When the (110) surface of tetragonal Hf-Mo-Pd compound Hf4MoPd (P4/mmm) (9.4 Å thick film) is calculated with HSE, the density of electronic states g(E) within roughly 0.2 eV on either side of the Fermi level is 0.912 states/eV per atom.